First-principles data

With a collision-limit estimate on PBE0-D3(BJ), we obtain for the gas-phase reaction As(nPr)Cl2 → AsCl2 + nPr (remark: not checked against measurements) a log10 of an upper bound on the high-pressure rate constant in s⁻¹ (200 °C) of -7.3, a log10 of an upper bound on the high-pressure rate constant in s⁻¹ (300 °C) of -2.5 and a log10 of an upper bound on the high-pressure rate constant in s⁻¹ (400 °C) of 0.8.

With a collision-limit estimate on PBE0-D3(BJ), we obtain for the gas-phase reaction NH2Br → NH2 + Br (remark: not checked against measurements) a log10 of an upper bound on the high-pressure rate constant in s⁻¹ (200 °C) of -7.1, a log10 of an upper bound on the high-pressure rate constant in s⁻¹ (300 °C) of -3.0 and a log10 of an upper bound on the high-pressure rate constant in s⁻¹ (400 °C) of -0.2.